First-principles data

With r²SCAN+rVV10, we obtain for BaMnSbF (100) (No. 129) (BaMnSbF termination above BaMnSbF, from the bulk band edges) a valence band maximum below the vacuum level of 3.57 eV.
With r2SCAN, we obtain for the (001) surface of MnFe4SiB2 (I4/mcm) (ending in half a plane of Si over 2 Fe) a local magnetic moment of the topmost Mn atoms of 2.56 Bohr magnetons.
With r²SCAN with HSE06 band edges, we obtain for Se on the P site in Ag$_{3}$P$_{11}$ (No. 8) (Wyck. 2a, frac. coords. 0.81 0 0.04) an emission linewidth at room temperature for hole capture by the 0 charge state of 0.37 eV.
With r2SCAN, we obtain for hole self-trapping in beta-SrAl$_{2}$O$_{4}$ (No. 173) an energy gain upon self-trapping of 0.98 eV, an energy level above the valence band maximum of 2.72 eV and a lattice deformation energy of 1.74 eV.
With r²SCAN with HSE06 band edges, we obtain for the Zn vacancy in ordered Cd$_{0.5}$Zn$_{0.5}$GeP$_{2}$ (No. 82) (Δμ at the growth limit of lowest defect ΔH$_{f}$) (remark: further charges may be stable) a formation energy (E$_{F}$ = E$_{g}$/2) of 1.32 eV.
With r²SCAN with HSE06 band edges, we obtain for vanadium on the Lu site in LaLuO$_{3}$ (No. 62) a PL band width W(300 K) for electron capture by the +1 state of 0.68 eV.
Calculations on the (011) surface of Cs2Mn3Te4 (Ibam) (ending in Mn over Te, from the bulk band edges) with r²SCAN+rVV10 yield a CBM depth below vacuum of 3.37 eV.
Calculations on Ni on the Y site in β-Y$_{2}$Si$_{2}$O$_{7}$ with r²SCAN with HSE06 band edges yield a PL band width W(300 K) for electron capture by the 0 state of 0.62 eV.
With r2SCAN, we obtain for TbNiGe$_{3}$ (131) (No. 65) (NiGe$_{3}$ termination above 2 Tb) a surface relaxation Δz of the outer Ni atoms (relative to the slab center, outward positive) of -0.37 angstrom.
With r²SCAN+U, we obtain for Ba$_{2}$CoSi$_{2}$O$_{7}$ (010) (No. 15) (2 Ba termination above 2 O) a surface relaxation Δz of the outer Ba atoms (relative to the slab center, outward positive) of -0.36 angstrom.
With r²SCAN+rVV10, we obtain for the neutral Au vacancy in Cs$_{2}$AuBr (No. 123) (Au-rich limit) an energy of formation of 0.76 eV.
With r2SCAN, we obtain for Sc$_{3}$PtSi$_{3}$ (001) (No. 62) (Si termination above Sc) a direction-averaged surface stress (tensile positive) of 0.0 N/m.
Calculations on the Ge vacancy in GeSb$_{2}$Te$_{4}$ (No. 160) (Δμ at the growth limit of lowest defect ΔH$_{f}$) with r²SCAN+rVV10 with HSE06 band edges (remark: further charges may be stable) yield an E$_{f}$(q = 0, E$_{F}$ = E$_{VBM}$) of 0.47 eV, an E$_{f}$(q = -1, E$_{F}$ = E$_{VBM}$) of 0.47 eV and an E$_{f}$(q = -2, E$_{F}$ = E$_{VBM}$) of 0.47 eV.
Calculations on Te vacancy in Cu2Ga2TeS3 (C2) with r²SCAN with HSE06 band edges (remark: further charges may be stable) yield a (2+/0) charge transition level above the VBM of 0.31 eV, a (2+/0) charge transition level below the CBM of 1.46 eV, a (0/-) charge transition level above the VBM of 1.40 eV, a (0/-) charge transition level below the CBM of 0.37 eV, a (-/2-) charge transition level above the VBM of 1.62 eV and a (-/2-) charge transition level below the CBM of 0.15 eV.
Calculations on CsCl-type ZrIr (110) (ZrIr termination above ZrIr) with r2SCAN yield a direction-averaged surface stress (tensile positive) of 3.7 N/m.
Calculations on the Sb vacancy in Bi$_{3}$SbO$_{7}$ (No. 2) (1b site (0, 0, 0.5), under growth conditions most favorable to the defect) with r²SCAN with HSE06 band edges yield a formation energy (E$_{F}$ = E$_{g}$/2) of 3.00 eV.